* rhombohedral GeI3 (space group R-3), +3% (10-10) biaxial strain: HSE06+D3 unit cell dimension c 24.16 Å, theoretical density 3.843 g/cm3, average distance from each atom to its closest neighbor 2.503 Å, minimum distance from I to its nearest neighbors 2.512 Å, maximum distance from I to its first-shell neighbors 2.516 Å, ε_⊥ (normal to the (10-10) plane) -1.046 %